1. Rh5CoSc6 (Cmmm): r2SCAN+SOC MAE/V 0.0060 MJ/m³, magnetic anisotropy ΔE 0.0073 meV per magnetic atom
2. Pu2CN4 (P-3m1): HSE06 hybrid DFT theoretical band gap 1.54 eV